DFT results

amorphous InGaZnO4, H atom (of a hydroxyl; nearest O at 0.973 and 2.37 Å; its O has Ga at 2.08 Å (which has 5 O), Zn at 2.11 Å (4 O), In at 2.19 Å (5 O)) at an O vacancy holding two H (charge +2; as one H on metal and a hydroxyl; the missing O was bonded to 2 In and 1 Ga; nearest metals Ga at 1.8 Å, In at 2.1 Å, In at 3.0 Å, Ga at 3.7 Å and Ga at 3.7 Å) by r2SCAN (remark: such values missed their lab check, which had only other elements; a learned potential made the glass) => ²H quadrupole coupling C_Q (eQV_zz/h) 0.278 MHz, η (EFG) 0.05